Calculated properties

| Formula | System | Theory | Remark | Harmonic wavenumber [cm^-1] | Harmonic frequency of the deuterated isotopologue (D replacing H) [cm^-1] |
|---|---|---|---|---|---|
| alpha-cristobalite SiO2 (101) surface carrying 4.9 × 10¹⁴ single silanols/cm² | band of the Mo-O stretch of O bonded to Mo (the lower in wavenumber of 2 such; one mode per cell) at the reacting site after the step O-SiMe3* + MoO2Cl2 → O-MoO2Cl* + SiMe3Cl (earlier: SiMe3(NMe2) binds at O-H and loses NMe2 as HNMe2), 1.6 nm² surface cell | r2SCAN+rVV10 | such values missed their lab check in r2SCAN+rVV10; the product may have lower forms | 968 | 971 |